With WC, we obtain for WP2 in C2/m (+4.5% shear strain between [010] and [001]) a DOS within ~0.2 eV of E$_{F}$ of 0.273 states/eV per atom.
Calculations on orthorhombic ZrNbNi$_{2}$Si$_{4}$ in Pmmm, orthorhombic with PET-OMat-S (machine-learned potential) yield an average volume per atom of 14.4 Å^3/atom.
Calculations on trigonal Zr$_{4}$Al$_{2}$CN in P$\bar{3}$m1, trigonal with r²SCAN yield a DOS within ~0.4 eV of E$_{F}$ of 0.351 states/eV per atom.
With r²SCAN, we obtain for a two-dimensional structure of copper tungsten sulfide (Cu$_{2}$WS$_{4}$) a cell parameter a of 5.421 Å, a mean nearest-neighbour (NN) spacing of 2.255 Å, a thickness between the outermost atoms of 2.577 Å, a min. W–1NN distance of 2.233 Å and a longest W bond length in the first coordination shell of 2.233 Å.